Al(100) surface carrying 3.1 adsorbed sulfur atoms per nm², with no termination before adsorption, surface unit cell of 1.27 nm² / rev-vdW-DF2//r2SCAN+rVV10 (remark: a rebuilt layer, which a real surface needn't reach; r2SCAN+rVV10 missed its lab check on level shifts) / work function: 4.67 eV / ΔWF vs. unmodified surface: 0.23 eV
the gas-phase abstraction Rh(EtCp)(CO)2 + CH3 → Rh(cyclo[C(CH2CH2)CHCHCHCH])(CO)2 + CH4 / transition-state theory with Eckart tunneling on ωB97M-V//ωB97X-D3(BJ) (remark: not checked against measurements) / log10 k_HPL at 100 °C (k in cm³/molecule/s): -20.3 / log10 k_HPL at 200 °C (k in cm³/molecule/s): -19.1 / log10 k_HPL at 300 °C (k in cm³/molecule/s): -18.2 / log10 k_HPL at 400 °C (k in cm³/molecule/s): -17.5
cubic Y2O3, defect pair of aluminum incorporated on the yttrium sublattice and silicon incorporated on the yttrium sublattice (Al_Y–Si_Y), +1 charge state, at the Y site coordinated by 6 O (2.28 Å) and the one coordinated by 6 O (2.25–2.33 Å) / r2SCAN (remark: such values missed their lab check, which had only other elements) / initial-state Y 3d core-level shift ΔE_B with respect to the perfect crystal for the atom at 5.2 Å from the defect centre: 0.63 eV / initial-state Y 3d core-level shift ΔE_B with respect to the perfect crystal for the atom at 5.3 Å from the defect centre: 0.15 eV
Ta2N (space group P-3m1), free-standing (10-10) nanofilm (thickness 0.44 nm), 5-atomic-layer slab with two Ta-terminated surfaces, each cleaved 0.89 Å above the underlying Ta layer / r2SCAN (remark: not checked against measurements) / per-atom excess energy E_exc vs. bulk (0 K, extra atoms vs. Ta metal): 1.058 eV/atom / excess energy normalised by nominal surface area (T = 0 K, extra atoms referred to tantalum metal): 2.82 J/m²
an O vacancy near the interface of SiO2 on the polar faces of 4H-SiC, 2.6 Å into the amorphous SiO2 from interface 2, the C face, (000-1), of 4H-SiC against SiO2, total charge 0, reaction: Si-Si + H2 → Si-H + H-Si / HSE06 + transition-state theory with a kT/h prefactor (remark: one path at one site in one model; not checked against measurements) / lg(k_f/s⁻¹), ZPE-corrected, at 125 °C: -13.4 / lg(k_f/s⁻¹), ZPE-corrected, at 400 °C: -2.4 / common logarithm of the zero-point-corrected back-reaction rate in s⁻¹ at 125 °C: -29.6 / common logarithm of the zero-point-corrected back-reaction rate in s⁻¹ at 400 °C: -12.0
monoclinic HfO2, defect pair of carbon incorporated on the oxygen sublattice and strontium incorporated on the hafnium sublattice (C_O–Sr_Hf), charge +2, on the O site with 3 Hf at 2.04 to 2.14 Å, atom: Sr with 7 O at 2.27 to 3.00 Å, part of the defect / r2SCAN ΔSCF (remark: such values missed their lab check, which had only other elements) / ΔE_B(Sr 3d) relative to Sr_Hf (q = -2): 2.27 eV / initial-state contribution to the Sr 3d core-level shift relative to substitutional Sr on the Hf site in charge state -2: 2.22 eV / core-hole screening contribution to the Sr 3d binding-energy shift with respect to substitutional Sr_Hf with charge -2: 0.05 eV
bromellite (BeO), boron incorporated on the beryllium sublattice (B_Be), charge -3, atom: Be with 3 O at 1.62 to 1.70 Å, 1 B at 1.77 Å and 2 Be at 2.12 to 2.28 Å, 1.8 Å from the defect / HSE06 ΔSCF on r2SCAN geometries (remark: such values missed their lab check, which had only other elements) / Be 1s core-level shift relative to the perfect crystal: -3.10 eV
tetragonal Hf0.5Zr0.5O2:Se (P42/nmc), 1.56% anion-site substitution, relaxed lattice parameters and positions (zero stress), one Hf16Zr16O63Se SQS, no configurational averaging / PBEsol (remark: the same calculation in r2SCAN+rVV10 missed its lab check; the tetragonal cell is distorted, and is tetragonal only on average) / mean static dielectric constant at fixed strain: 56.4 / smallest principal static relative permittivity, strain-clamped: 20.7 / intermediate principal clamped static permittivity ε^S: 59.0 / largest principal low-frequency dielectric constant, clamped (fixed strain): 89.5
pristine Ru(0001), band of the antisymmetric C-H stretch of CH3 bonded to three Ru (6 modes per cell) at the reacting site after the step AlMe2* → AlMe* + Me* (earlier: AlMe3 monomer dissociates at its bond to Me), 1.0 nm² supercell / PBEsol (remark: one Me had left the Al atom beforehand, which the equation doesn't show; the product may have lower forms) / mean length of the bonds involved in the stretch: 1.134 Å
Be-Hf codoped zincblende GaN with 16.7% and 16.7% of the cations replaced, respectively, relaxed lattice parameters and positions (zero stress), one Ga32Be8Hf8N48 SQS, no configurational averaging / r2SCAN+rVV10 (remark: not checked against measurements) / lattice parameter a: 4.484 Å
reaction AlCl3* → AlCl2* + Cl* on Al-terminated γ-TiAl(110) precovered with 6.6 I per nm², 1.37 nm² surface supercell / harmonic transition-state theory on RPBE//rev-vdW-DF2 (remark: the barrier may be far too high, as the path may not begin at the reactant's lowest pose; the surface itself rearranges; may include a further rebuilding of the surface; any barrier to entering the layer is left out; may be too fast, as any rise to the separated fragments isn't counted) / log10 of the unblocked reaction probability per gas-surface encounter at 300 °C (no blocking by the layer): -14.3
interstitial H in amorphous In-Hf-Zn oxide (In:Hf:Zn = 3:1:2), mean over sites / DD-PBE0 (remark: a learned potential made the glass; not checked against measurements; some of its traps are shallow in r2SCAN, and may ionise in a larger cell) / energy of a hydroxyl with two nearby trapped electrons relative to the hydride in charge state -1: -0.33 eV
a bilayer of ZrSSe (Se-Zr-S from the bottom) on HfSe2 in AbC BaC stacking, sites lettered from the bottom, anions in capitals, strained to a common lattice / rev-vdW-DF2 with spin-orbit coupling (remark: not checked against measurements) / energy of the valence band top at the Gamma point measured from the vacuum level above: -5.528 eV / layer 1 contribution to the VBM (layers counted from the bottom): 98 % / layer 2 contribution to the VBM (layers counted from the bottom): 2 % / M-valley conduction band edge E_c relative to the vacuum level on the upper side: -5.333 eV / layer 1 contribution to the CBM (layers counted from the bottom): 1 % / layer 2 contribution to the CBM (layers counted from the bottom): 99 %
near-interface V_O, SiO2 on Si-strained Si0.5Ge0.5(001), 5.7 Å into the amorphous SiO2 from interface 1, total charge 0, reaction: Si-Si + HF → Si-F + H-Si / r2SCAN (remark: one path at one site in one model; not checked against measurements) / transition-state energy, E_TS, with the bare neutral site and HF in the gas phase as the energy zero: 1.17 eV / energy of the final state with respect to the neutral site plus free HF: -2.60 eV
HBr adsorbed on Si-terminated HfSi(210) (axes b < c < a) / r2SCAN+rVV10//rev-vdW-DF2 (remark: the same calculation in rev-vdW-DF2 missed its lab check) / E_ads (negative if bound): -0.65 eV
bare (100) surface of MgO, gain peak (mostly the antisymmetric C-H stretch of CH3 bonded to Mg and Si) in the infrared difference spectrum (after less before, reacting groups only, field normal to the surface, 20 cm-1 line width) of the step SiMe3(NMe2) → SiMe3* + NMe2*, 1.4 nm² supercell / r2SCAN+rVV10 (remark: such values missed their lab check in r2SCAN+rVV10; the product may have lower forms) / ν̃_harm: 3065 cm⁻¹
rutile TiO2 with 1 Ga for Ti and 1 interstitial Li in 16 formula units, lowest arrangement found, stress-free, space group Cm, the ideal rutile cell's axes a ≤ b / r2SCAN+rVV10 (remark: not checked against measurements; the rutile cell can't hold a distortion that may lower it) / lattice parameter a: 4.580 Å / b: 4.645 Å / cell length c: 2.946 Å / formula-unit volume: 31.33 Å³ / largest departure of a unit-cell angle from 90°: 0.4 °
OH-terminated α-cristobalite SiO2(101) bearing 4.9 single Si–OH groups per square nanometer, O atom (in C5H14OSbSeSi; bonded to C and Sb; accepting an H bond from O) of the adsorbed product of the step O-Sb(OEt)2* + Se(SiMe3)2 → O-Sb(OEt)(Se(SiMe3))* + SiMe3(OEt) (earlier: Sb(OEt)3 binds at O-H and loses OEt as EtOH), θ = 0.61 nm⁻² / r2SCAN on r2SCAN+rVV10 geometries (remark: the product may have lower forms) / ground-state Bader charge of O: -1.18 e
hydroxylated α-Al2O3(0001) slab carrying 5.1 terminal OH and 5.1 bridging OH groups per square nanometre, reaction O-H* + GaMe3 → O-GaMe2* + CH4 (first ligand exchange), 1.37 nm² surface cell / r2SCAN+rVV10 (remark: this method missed its lab check on barriers; includes a rearrangement after desorption) / overall ΔE‡ including the desorption step (greatest rise from any state to any that follows it): 0.74 eV
(110) surface of silicon with every outermost atom terminated by a single hydrogen atom, etch step (*Si)(*SiH)2SiF + F(g) → (*SiH)2SiF2 + *Si• (F• breaking the Si-Si back bond), 1.25 nm² supercell / r2SCAN+rVV10 / ZPE(product) − ZPE(separated reactants): 0.06 eV
gaseous Si(OMe)3(dmp), name: (3-dimethylaminopropyl)trimethoxysilane / ωB97M-V//ωB97X-D3(BJ) (remark: not checked against measurements) / vertical ionization energy: 8.05 eV / AIE: 7.19 eV
substitutional Cu at the Ti site of the Σ5 (210)[001] CSL symmetric tilt boundary in rock-salt TiN, solute concentration at the boundary of 1 atom/0.80 nm² / PBEsol (remark: not checked against measurements) / Rice-Wang strengthening energy per solute atom (positive = strengthening, negative = embrittling), solute left at its as-cleaved site: -0.41 eV
CH3NCH2CH(CH3)O adsorbed on Al/Cu-terminated θ-CuAl2(101) / rev-vdW-DF2 / shortest N–Al bond length between adsorbate and surface: 1.90 Å / shortest N–Cu bond length between adsorbate and surface: 2.15 Å / shortest O–Al bond length between adsorbate and surface: 1.90 Å / maximum C-N bond length within the adsorbate: 1.48 Å / longest intra-adsorbate C-C bond length: 1.55 Å / adsorbate C–O bond length: 1.46 Å
zinc-blende AlSb, interstitial hydrogen (H_i), N_defect = 1e20 cm^-3, charge state +1, free-carrier scattering omitted / r2SCAN + T-matrix and Boltzmann transport (remark: this method missed its lab check on dopants that give free carriers; the defect's scattering is probably a little low; rough, as an atom is too loosely held to be harmonic) / average defect scattering rate of 0.5 THz phonons from the force-constant difference alone: 0.020 ns⁻¹ / average defect scattering rate of 1 THz phonons from the force-constant difference alone: 0.46 ns⁻¹ / average defect scattering rate of 1.5 THz phonons from the force-constant difference alone: 32 ns⁻¹ / average defect scattering rate of 2 THz phonons from the force-constant difference alone: 38 ns⁻¹ / average defect scattering rate of 3 THz phonons from the force-constant difference alone: 16 ns⁻¹
Al_Ga-substituted α-Ga2O3 (R-3c) at an Al fraction of 1.56% on the Ga site, 6.5×10²⁰ cm⁻³, periodic dopants in the neutral charge state, lattice vectors of the r2SCAN-relaxed undoped host, spin-orbit effects omitted / LAK on r2SCAN geometries (remark: not checked against measurements) / change in VBM energy due to doping, with the host atom cores as reference: 0.005 eV / band-unfolding weight of the VBM state: 99 % / projection of the VBM state onto Al: 0.0 % / energy shift of the bottom of the conduction band on doping, with the cores of the host atoms lined up: 0.018 eV / Bloch spectral weight of the CB edge: 100 % / atom-projected weight of Al at the conduction band edge E_C: 0.3 %
Si on Hf's site near the interface of HfO2/SiO2 on Si(001), d = 0.2 Å into a-SiO2 from the second SiO2–HfO2 interface (#3), 6 O nearest neighbours / HSE06 (remark: one site in one model) / total spin magnetization in charge state 0: 0.00 Bohr magnetons / nearest-neighbor distance of the Si atom, to O, charge state 0: 1.619 Å / IAO charge of the Si atom, charge state 0: 1.80 e
hexagonal La2O3 (space group P-3m1), Si on La's site, charge 0, spin 1/2, about Cs symmetry, nucleus: La with 7 O at 2.35 to 2.74 Å, 8.64 Å from the atom with the most spin / HSE06 (remark: this charge is never the stable one; probably depends on the cell's size) / Voronoi spin population of the atom: 0.003 electrons / d-orbital spin population in the atom's PAW sphere: 0.001 electrons / atomic f spin population ρ_f (PAW sphere): 0.001 electrons
clean RuAl(110) slab, C atom (bonded to H and 2 C, and to Ru of the surface) of intact adsorbed (2,4-dimethylpentadienyl)(ethylcyclopentadienyl)ruthenium, θ = 1.00 nm⁻² / PBEsol ΔSCF on r2SCAN+rVV10 geometries (remark: not checked against measurements; partly dissociated, with a bond stretched by over 18%) / core-level C 1s binding-energy shift (relative to C bonded to H, 2 C and Ru in gaseous Ru(EtCp)(dmpd), 1.43, 1.43 and 2.18 Å from its heavy neighbours, after adding the adsorbate-free surface's work function): -1.03 eV
(2×1) Ge(100) with one hydrogen atom chemisorbed on each atom of the surface dimers, etch step (*Ge)2(*GeH)GeF + HCl(g) → (*Ge)2GeClF + *GeH2 (HCl breaking the Ge-Ge dimer bond), 1.28 nm² supercell / transition-state theory on r2SCAN+rVV10 (remark: this method missed its lab check on barriers) / decadic logarithm of the barrier-crossing rate constant in s⁻¹ from the adsorbed state at 25 °C: -10.7 / decadic logarithm of the barrier-crossing rate constant in s⁻¹ from the adsorbed state at 250 °C: -0.6 / decadic logarithm of the barrier-crossing rate constant in s⁻¹ from the adsorbed state at 600 °C: 4.8
the reaction Ir(MeCp)(cod)* → Ir(cyclo[CCH2CH2CHCHCH2CH2CH])(MeCp)* + H* on Ir(211) precovered with 5.5 H per nm², 1.82 nm² cell, cod: 1,5-cyclooctadiene / harmonic transition-state theory on optB88-vdW//rev-vdW-DF2 (remark: the same calculation in rev-vdW-DF2 missed its lab check on clean surfaces' barriers; the barrier may be far too high, as the path may not begin at the reactant's lowest pose; any barrier to entering the layer is left out; may be too fast, as any rise to the separated fragments isn't counted) / log10 of the unblocked reaction probability per gas-surface encounter at 300 °C (no blocking by the layer): 0.0
AlN (space group P63mc), cleavage through a sheet of interstitial Ni in the (10-10) plane, wurtzite structure, 1.62 Ni per nm² or 1 per 4 primitive cells of the plane, neutral cell, cut between atomic planes 1.79 Å apart, with Al and N outermost on both sides / PBEsol on rescaled r2SCAN geometries (remark: not checked against measurements; may be of another magnetic state; may depend on the slab's thickness) / segregation energy per Ni atom from the bulk to the relaxed fracture surface (negative for an embrittler): -2.59 eV / relative change in relaxed cleavage energy compared with the pristine crystal: -14.3 % / relaxed cleavage energy (sum over both faces): 4.02 J/m²
amorphous Ga-Zn oxide (Ga:Zn = 2:1), O atom (bonded to 2 Ga and 1 Zn; 2.79 Å from the defect) at an O vacancy holding two H (charge 0; as two H on metals; the missing O was bonded to 3 Ga; nearest metals Ga at 1.8 Å, Ga at 2.1 Å, Ga at 2.2 Å, Zn at 3.4 Å and Ga at 3.5 Å) / r2SCAN (remark: such values missed their lab check; a learned potential made the glass) / ¹⁷O quadrupolar coupling constant C_Q: 4.24 MHz / η_Q: 0.40